Within r2SCAN meta-GGA, anatase-type stannic oxide is found to have a total-energy difference E − E_Cc of -389.5 meV atom⁻¹.